Simulation summary

r2SCAN gives CoBO3 (R-3c) a calculated minimum direct band gap of 1.29 eV.
r2SCAN+U gives lithium chromium oxide (No. 36) a formation energy per atom of -2.38 eV per atom.
r2SCAN gives Na$_3$Mn$_2$S$_4$ (No. 15) a cell volume per atom of 21.1 Å3/atom.
r2SCANh gives La3AgSnS7 (P63) a magnetization M of 0.00 μB per atom.
r2SCAN+rVV10 predicts that Cs$_2$CdFe(CN)$_6$ (No. 225) has a mass per unit volume of 3.23 g cm⁻³, an energy relative to competing phases of 32 meV/atom and a cohesive energy of 5.38 eV per atom.
evGW0 from r2SCAN gives Ca$_3$Ga$_2$N$_4$ (No. 15) an E$_g$^dir (evGW₀) of 3.59 eV.
r2SCAN gives Ti$_{16}$Ge$_7$C$_6$ (No. 156) a cell volume per atom of 14.0 Å3/atom.
r2SCAN+U predicts that CrRuCl$_6$ (No. 146) has a formation energy per atom of -1.08 eV per atom.
r2SCAN gives Li$_2$MgCoN$_2$ (No. 122) a largest atomic magnetic moment of 2.20 Bohr magnetons, a μ_0M_s of 0.00 T and a min(E$_{non}$-FM) − E$_{FM}$ of -95 meV per magnetic atom.
r2SCAN gives calcium zinc oxysulfide (No. 186) a magnetization M of 0.00 μB per atom.
PBE gives TiFe$_3$N (No. 123) a formation energy per atom of -0.56 eV per atom.
r2SCAN gives zinc chromate (No. 227) a magnetization M of 0.00 μB per atom.
r2SCAN+rVV10 gives Rb$_2$SnO$_2$ (No. 19) a mass per unit volume of 4.53 g cm⁻³, an energy relative to competing phases of -24 meV/atom and a cohesive energy of 3.73 eV per atom.
r2SCAN+U predicts that Ag$_2$Cr$_4$O$_{13}$ (No. 1) has a formation energy per atom of -1.37 eV per atom.
PBEsol gives ZrHgZn (No. 194) a cell volume per atom of 18.4 Å3/atom.
PBE predicts that chromium nitride (No. 186) has a largest atomic magnetic moment of 0.71 Bohr magnetons, a μ_0M_s of 0.06 T and an unsigned degree of spin polarisation at E$_F$ of 27 %. When CrN (orthorhombic, Pnma) is measured, the ordered moment is 2.4 μB (for Cr).
r2SCAN gives ferric oxide (No. 5) a mass per unit volume of 4.94 g cm⁻³, an energy relative to competing phases of 42 meV/atom and a cohesive energy of 5.22 eV per atom. In experiments on Fe2O3 (R-3c), the cohesive energy is 5.04 eV per atom (heats of formation). In experiments on Fe2O3 (hematite, R-3c), the density is 5.26 g/cm³ (specific gravity).
PBE predicts that Ta$_2$MnCo$_4$Ir (No. 123) has a magnetization M of 0.00 μB per atom.
r2SCAN predicts that Li$_3$NiO$_3$ (No. 136) has a cell volume per atom of 9.5 Å3/atom.
r2SCAN+D4 predicts that BiAuF$_8$ (No. 2) has a magnetization M of 0.00 μB per atom.
HSE06 predicts that Tl$_3$OI (No. 166) has a calculated minimum direct band gap of 1.57 eV.
r2SCAN gives LaMg$_4$Si$_3$ (No. 123) a bulk modulus B of 65 GPa.
r2SCAN gives Rb2NaScAs2O6 (P-3m1) a mass per unit volume of 4.22 g cm⁻³, an energy relative to competing phases of 45 meV/atom and a cohesive energy of 4.56 eV per atom.
r2SCAN gives Li$_2$Zn(CO$_3$)$_2$ (No. 2) a mass per unit volume of 3.21 g cm⁻³, an energy relative to competing phases of 15 meV/atom and a cohesive energy of 5.16 eV per atom.